* substrate-free HfO2 film with a thickness of 6 cation layers, cut parallel to the (010) plane of the polar Pca21 crystal, polar axis c, at -1.5% biaxial strain, bare: one-shot HSE06 on r2SCAN+rVV10 orbitals and geometries (remark: this method missed its lab check; the k-mesh can miss a band edge) ionization energy from the bulk VBM averaged over both surfaces 8.80 eV
* elementary step Mo(NH)I2* → MoI2* + NH* on the Mo/N termination of β-Mo2N(001): harmonic transition-state theory on optB88-vdW//rev-vdW-DF2 (remark: the same calculation in rev-vdW-DF2 missed its lab check on barriers; the program warned about an electronic state) log10 of the rate constant of the forward reaction in s⁻¹ at 200 °C 4.1, log10 of the rate constant of the forward reaction in s⁻¹ at 300 °C 5.6, log10 of the rate constant of the forward reaction in s⁻¹ at 400 °C 6.6, log10 of the reverse rate coefficient in s⁻¹ per surface site at 300 °C, for unit coverages of the reacting species 6.9
* the aqueous oxidation of the Si-Ge bond of SiH(GeH3)(OH)-GeH3 (a cluster model of SiGe) by H2O2, 3 further explicit waters, etchant at 1 mol/L, multistep oxidation: ωB97M-V/SMD//B3LYP-D4 (remark: this method missed its lab check; the change with temperature is unreliable; ωB97M-V's barriers for Ge and SiGe are far above those from measured etch rates) largest free energy barrier at 80 °C measured from the reactants or any preceding minimum 102.0 kJ/mol, common logarithm of the transition-state theory (TST) rate per bond per second in 1 molar etchant at 80 °C -2.2
* bare TiN(100), reaction [C2H6N]* + Ru(tmm)(CO)3 → [C2H6N]Ru(tmm)(CO)2* + CO (Ru(tmm)(CO)3 = tricarbonyl(trimethylenemethane)ruthenium) at a full inhibitor layer of bis(dimethylamino)dimethylsilane (bound by SiMe2(NMe2)2 → SiC4H12N* + C2H6N*; 1.1 per nm²), 1.78 nm² cell, gas at 10 Pa: transition-state theory on rev-vdW-DF2//r2SCAN+rVV10 (remark: not checked against measurements; its electronic state is in doubt; other bonds change too; with estimated vibrations) decadic logarithm of the reverse reaction rate constant, k in s⁻¹, at 250 °C 10.5, Arrhenius desorption energy E_des of the gaseous product, T = 250 °C 0.89 eV, log10 of the desorption rate constant of the gaseous product in s⁻¹ at 250 °C 5.3
* gaseous CrO2Cl(NH2)⁻, doublet, anion of: amidochlorodioxochromium: ωB97X-D3(BJ) min ∠N-Cr-O 108 degrees, maximum N-Cr-O angle 110 degrees, ∠O–Cr–O 117 degrees
* the Σ39 (752)[-111] symmetric tilt grain boundary in fcc Al: RPBE (remark: not checked against measurements; the work of separation may be too high) interfacial work of separation 1.31 J/m2
* the gas-phase dissociative electron attachment e⁻ + InH3(OH2) → InH3⁻ + H2O: B2GP-PLYP-D3(BJ)//ωB97X-D3(BJ) (remark: not checked against measurements) reaction threshold energy from thermochemistry at 0 K -0.05 eV
* Si(111) capped by a monolayer of F, one on each topmost Si, etch step (*Si)3Si• + CF4(g) → (*Si)3SiF + CF3(g) (the dangling bond taking F from CF4), 1.15 nm² cell: rev-vdW-DF2//r2SCAN+rVV10 (remark: r2SCAN+rVV10 missed its lab check on barriers; semilocal DFT tends to lower or remove radicals' barriers) activation barrier relative to the adsorbed state 0.90 eV, transition-state energy relative to the separated reactants 0.77 eV, reverse reaction barrier with the products still adsorbed 1.07 eV, overall activation energy with desorption included, taken as the largest climb from any state to a later one 0.90 eV
* beta-Si3N4, H_i-P_Si complex, charge -1, spin 1/2, about C1 symmetry, nucleus: Si with 4 N at 1.73 to 1.75 Å, 2.91 Å from the atom with the most spin: DD-PBE0 on HSE06 geometries (remark: this charge is never the stable one; the isotropic part lacks core polarization) isotropic hyperfine constant a(²⁹Si) -27.3 MHz, ²⁹Si dipolar hyperfine coupling T (A∥ = a_iso + 2T) -1.93 MHz
* asymmetric 50.1° grain boundary (2 -3 0)/(-2 8 -7) (Σ39) in bcc W: PBEsol + spin-orbit coupling + Landauer transport (remark: the same calculation in r2SCAN missed its lab check) AR 1.78 fΩ m², electron reflection coefficient R (mean), (2 -3 0) side incidence 57.9 %, electron reflection coefficient R (mean), (-2 8 -7) side incidence 57.6 %, Landauer–Büttiker conductance per unit area 0.3238 ×10¹⁵ S/m²
* α-Al2O3 (space group R-3c), point defect P_O, net spin 1 μB at charge +2 and 0 μB at charge +1, in a metastable form at charge +1: DD-r2SCAN (remark: one charge is never the lowest (negative U); such barriers missed their lab check, and real ones can be far lower) Marcus activation energy for hole capture by the defect in charge state +1 0.83 eV
* amorphous In-Ga-Zn-O (In:Ga:Zn = 5:1:6), H atom (neighbours In at 1.85 Å (which has 4 O), Zn at 1.91 Å (4 O); nearest O at 2.56 and 2.57 Å) at interstitial H (charge -1; as H on metal; nearest metals In at 1.9 Å, Zn at 1.9 Å, Zn at 3.0 Å, In at 3.1 Å and In at 3.3 Å): HSE06 on r2SCAN geometries (remark: such values missed their lab check, which had only other elements; a learned potential made the glass; usually not the lowest form at this charge) ²H quadrupole coupling constant C_Q 0.049 MHz, ηQ 0.28
* AlCl2F(a) → AlCl2(a) + F(a) on the Al-terminated (110) face of Al3Ti: harmonic transition-state theory on r2SCAN+rVV10//rev-vdW-DF2 (remark: the same calculation in rev-vdW-DF2 missed its lab check on barriers) log10 of the rate constant of the forward reaction in s⁻¹ at 200 °C 5.8, log10 of the rate constant of the forward reaction in s⁻¹ at 300 °C 7.1, log10 of the rate constant of the forward reaction in s⁻¹ at 400 °C 8.0, log10 of the reverse rate coefficient in s⁻¹ per surface site at 300 °C, for unit coverages of the reacting species 10.9, common logarithm of the reaction probability per molecule striking the surface from the gas at 300 °C 0.0
* Pt/a-ZrO2/Pt junction with (111)-oriented electrodes, Zr atom (bonded to 5 O at 2.01 to 2.46 Å and 1 Pt at 2.67 Å; 2.5 Å into the amorphous ZrO2 from the electrode's outer plane) in a stack: LAK ΔSCF on r2SCAN geometries (remark: atoms' shifts narrowly missed their lab check; one small model of the interface; the oxide's binding energies are probably too high) Fermi-referenced Zr 3d binding energy of the solid minus the vacuum-referenced value for ZrF4 gas -9.77 eV
* gaseous GeCl2(OtBu), name: (tert-butoxo)dichlorogermanium: binary-encounter-Bethe (BEB) theory on Hartree-Fock orbitals with an ωB97M-V threshold (remark: not checked against measurements) total electron impact ionisation cross-section at 10 eV 0.108 Å², total electron impact ionisation cross-section at 12 eV 0.305 Å², total electron impact ionisation cross-section at 15 eV 1.79 Å², total electron impact ionisation cross-section at 20 eV 6.27 Å², total electron impact ionisation cross-section at 30 eV 13.0 Å², total electron impact ionisation cross-section at 50 eV 18.8 Å²
* IrAl (space group Pm-3m), Cr on Ir's site at the antiphase boundary on (110), with a shift of 1/2[1-11], after sliding sideways from the ideal structure: r2SCAN meta-GGA μ(Cr) at the nearest site to the fault plane 3.35 μ_B, m_Cr away from the fault (bulk-like site) 2.89 μ_B
* the gas-phase dissociative ionization e⁻ + PtOBr2 → PtBr2⁺ + O + 2 e⁻: CCSD(T)//ωB97X-D3(BJ) (remark: not checked against measurements; a ground state's spin is unsure) reaction threshold energy from thermochemistry at 0 K 12.57 eV
* amorphous-phase Hf2Si2O5N2, reaction Si-N + NH3 → Si-NH2 + H-N of one molecule with one Si-N bond, at one 1.78 Å bond picked for a low transition state, with the attacked Si bonded to 2 O and 2 N, and the leaving N to 1 Si and 3 Hf at angles of 98°, 112° and 136° to the bond: rev-vdW-DF2 on r2SCAN+rVV10 geometries (remark: not checked against measurements; a learned potential made the glass; other bonds change too; the search is unsure in glasses with a metal) pre-reactive complex energy relative to the separated reactants (free molecule and empty glass) -0.40 eV
* Lu2NiSn6 (space group Cmmm), r2SCAN structure, axes a < c < b: r2SCAN + spin-orbit coupling + Boltzmann transport with a constant relaxation time (remark: the same calculation in r2SCAN missed its lab check on Hall coefficients for a constant mean free path; a component's sign depends on the scattering that is assumed; so anisotropic that a polycrystal's value can lie far from the mean) weak-field ordinary Hall coefficient at 295 K with the magnetic field along the a axis 2.33 ×10⁻¹⁰ m³/C, normal Hall coefficient at 295 K (low field along b, negative for n-type conduction) -0.071 ×10⁻¹⁰ m³/C, RH (ordinary, B → 0, B ∥ c, T = 295 K, negative if electron-like) 1.20 ×10⁻¹⁰ m³/C, ordinary Hall effect (OHE) coefficient averaged over orientations at 295 K (weak field, negative for electrons) 1.15 ×10⁻¹⁰ m³/C
* sinoite (Si2N2O), point defect Al_Si, charge -1, atom: O with 1 Si at 1.58 Å and 1 Al at 1.72 Å, 1.7 Å from the defect: HSE06 ΔSCF on r2SCAN geometries (remark: such values missed their lab check) O 1s core-level binding energy shift from the defect-free crystal -1.80 eV
* the aqueous cleavage of the In-N bond of In(OH)2(H2O)-NHIn(OH)2(H2O) (a cluster model of InN) by HF with H3O⁺, 3 further explicit waters, etchant at 1 mol/L, its parts already together, a path on which the metal first binds the new group: ωB97M-V/C-PCM//B3LYP-D4 (remark: this method missed its lab check; includes the metal's uptake of water; the metal may hold too few waters; forms with a further bridge, which can be much lower, were left out) G(reactant complex) − G(separated reactants) at 25 °C -125.4 kJ/mol, Gibbs energy of activation Δ‡G for TS1 measured from the isolated reactants (formation of the In-F bond, 25 °C) -103.4 kJ/mol, intermediate free energy referenced to the free reactants (bond not yet broken, entering group other than water bonded to the metal, 25 °C) -150.4 kJ/mol, ΔG_TS2 (In-N breaking + H transfer, T = 25 °C, relative to the free reactants) -74.2 kJ/mol, relative Gibbs energy of the post-reaction complex (25 °C, separated reactants as zero) -125.2 kJ/mol
* Ir(111), with a quarter layer of O in fcc hollows (2×2), surface O atom (bonded to H, and to Si of the adsorbate; 2.1 Å above the adsorbate-free surface's top heavy atom) beside reacted SiH3 (split into Si (on Ir and O), OH (with O from the slab, with no bond to the surface) and 2 × H (on Ir)), coverage 0.98 per nm²: r2SCAN ΔSCF on r2SCAN+rVV10 geometries (remark: its lab check passed, but had no case like this; other products may be lower) binding energy of the O 1s photoemission line (zero at the Fermi level, calibrated using one measured line) 532.52 eV
* 180° wall between polar domains on the (11-20) plane of wurtzite LiI, the armchair inversion boundary, at +3% biaxial strain across the polar axis: r2SCAN+rVV10 (remark: not checked against measurements; small changes of the gap are unreliable) calculated band gap (of a single domain, on the supercell's k-mesh) 4.79 eV, calculated band gap (with the walls, on the supercell's k-mesh) 4.77 eV, valence band maximum relative to that of a single domain 0.02 eV, conduction band minimum relative to that of a single domain 0.00 eV
* MoO2I2 (space group C2/c): optB88-vdW//rev-vdW-DF2 (remark: not checked against measurements; has imaginary modes; its phonons are doubtful) ΔGf at 200 °C (harmonic phonons) relative to solid Mo, O2(g) at 1 bar and I2(g) at 1 bar -1.115 eV/atom, ΔGf at 300 °C (harmonic phonons) relative to solid Mo, O2(g) at 1 bar and I2(g) at 1 bar -1.049 eV/atom, ΔGf at 400 °C (harmonic phonons) relative to solid Mo, O2(g) at 1 bar and I2(g) at 1 bar -0.983 eV/atom
* GaF3(01-12) with one added GaF3 unit, reaction Ga(CH3)* + F* + CH4(g) → Ga(CH3)2* + HF(g) at the added Ga atom (originally bonded to 6 F), 2.01 nm² cell: rev-vdW-DF2//r2SCAN+rVV10 (remark: not checked against measurements; a state may be metastable) reaction energy for uptake of the ligand 0.98 eV
* amorphous InGaZnO4 (cooled at 270 K/ps), Ga atom (bonded to 4 O; 2.60 Å from the defect) at interstitial H (charge +1; as a hydroxyl; nearest metals Zn at 2.4 Å, In at 2.6 Å, Ga at 2.6 Å, In at 2.8 Å and In at 2.9 Å): LAK on r2SCAN geometries (remark: such values missed their lab check; a learned potential made the glass) ⁷¹Ga NMR quadrupolar coupling parameter C_Q 17.5 MHz
* gaseous NiCl2(OMe2), name: dichloro(dimethyl ether)nickel: ωB97M-V//ωB97X-D3(BJ) Ni 3d component of the MO hosting the attached electron after dissociation of the anion 88 %, Cl 3p component of the MO hosting the attached electron after dissociation of the anion 11 %, r_rms of the excess-electron orbital (fragmented anion) 1.1 Å
* the gas-phase dissociative electron attachment e⁻ + GaMe2(tBu) → GaMe(tBu) + CH3⁻: PBE0-D3(BJ)//ωB97X-D3(BJ) (remark: not checked against measurements) reaction threshold energy from thermochemistry at 0 K 3.14 eV
* zinc-blende SiGe (space group F-43m), C on Si's site next to a vacancy of Si, an ordered alloy, net spin 1 μB at charge +1 and 0 μB at charge 0: HISS (remark: the same atoms are lower as another defect; the spin is unsure; may be a broken-symmetry spin state; this method missed its lab check) (0/+1) CTL above the VBM 0.23 eV, donor ionization energy (0/+1) 1.12 eV
* aqueous cleavage of the Si-H bond of Si(OSiH3)3-H (a cluster model of silicon's native oxide) by two HF, 3 further explicit waters, etchant at 1 mol/L, its parts already together, associative path: PBE0-D3(BJ)/SMD//B3LYP-D4 (remark: this method missed its lab check) largest free energy barrier at 25 °C measured from the reactants or any preceding minimum 91.6 kJ/mol, lg(k/s⁻¹) per bond from Eyring theory at 25 °C and c(preassociated etchant) = 1 mol/L -3.2
* anatase-phase TiO2 in which 1 Dy and 1 Ta replace Ti atoms in a cell of 8 formula units, lowest arrangement found, stress-free, space group P1: r2SCAN+rVV10 (remark: not checked against measurements; 4f levels left out) O character of the VBM 0.97, Ti-projected weight of the conduction band edge 0.92, Ta-projected weight of the conduction band edge 0.05
* gaseous SiF3(NEt2), name: (diethylamino)trifluorosilane: PBE0-D3(BJ)//ωB97X-D3(BJ) (remark: not checked against measurements; the ion is at best metastable; a dipole-bound anion wouldn't show in this basis) adiabatic electron affinity (AEA) -0.70 eV